We ran r2SCAN+rVV10 on single-layer Ga$_{2}$S$_{3}$ with an α-In$_{2}$Se$_{3}$-type structure (at +2% biaxial strain, uniform polarization reversal at fixed lattice, starting with the fourfold metal below and sixfold above, s is the path length over all atoms) (remark: not checked against measurements) and found that its height of the middle anion above the metals' mean at s = 2.14 Å is 0.00 Å.